GGA-PBEsol run on B₄N₃P [Cm, #8], (010) slab, 6.5 Å film finished: average nearest-neighbor distance = 1.522 Å, film thickness t from the outermost nuclear positions = 5.962 Å, shortest interatomic distance = 1.430 Å
GGA-PBE run on wurtzite cadmium telluride [P6₃mc, #186], (101̄0) slab, 8.1 Å film finished: specific surface energy = 0.17 J/m^2
GGA-PBE run on rutile germanium dioxide finished: cell length a = 4.486 Å, unit-cell parameter c = 2.908 Å; vs expt.: a = 4.397, c = 2.862 Å (rutile type)
PBE+D3(BJ) run on ordered SnS₀.₂₅Se₁.₇₅ [P3m1, #156], point defect Sb_{Se} (site 5 of 7), 1 in 21 finished: cell length a = 3.856 Å, unit-cell parameter c = 23.28 Å, doped-site bond distance d_avg, averaged over the 3 nearest neighbours = 2.951 Å, atomic volume change ΔΩ/Ω_0 = -0.705 %